Computed values

Ir(111) (clean), band of the bend of IrH bonded to 9 Ir (the lower in wavenumber of 2 such; one mode per cell) at the reacting site after the step H2O → OH* + H* (H2O dissociates at a bond to H), simulation cell of 1.0 nm²
functional: DFT (PBEsol)
remark: not checked against measurements; the product may have lower forms
absolute IR intensity A per cell (E-field perpendicular to the surface): 0.0 km/mol